Calculated properties

| formula | space group | case | functional | remark | result |
|---|---|---|---|---|---|
| Pt3Ti2Zr3 | P6_3/mcm, #193 | neutral titanium vacancy defect, 32-atom cell, μi = μi(pure element) | HSE06 | doubtful: it includes the strain energy of another functional's geometry | E_f 2.4 eV |
| Sn3PdBa | I4mm, #107 | (1 0 0) slab, thickness t = 9.8 Å | PBEsol | doubtful | density of electronic states g(E) within roughly 0.2 eV on either side of the Fermi level 0.453 states/eV per atom |
| Pd4Au2Cu5 | C2/m | - | optB88-vdW | doubtful: it includes the strain energy of another functional's geometry | formation energy -0.1 eV atom⁻¹ |
| Hf3Te2 | I4/mmm, #139 | hafnium-site sodium (13-fold site), 1/15 substitution | rev-vdW-DF2 | - | density of electronic states g(E) within roughly 0.4 eV on either side of the Fermi level 0.539 states/eV per atom |